Crystal; System; Theory; Remark; b(⁹¹Zr) (axial hf coupling, A∥ = a + 2b) [MHz]
monoclinic ZrO₂; silicon–silicon defect pair (SiZr–SiZr), charge -1, spin 1/2, about C1 symmetry, nucleus: Zr with 7 O at 2.03 to 2.31 Å, 5.79 Å from the atom with the most spin; r2SCAN on HSE06 geometries; "hardly checked against measurements for such a metal; this charge is never the stable one; the orbital term is left out, and may be large; the isotropic part lacks core polarization; in a test radical the isotropic part was over 25% off the all-electron value"; 0.64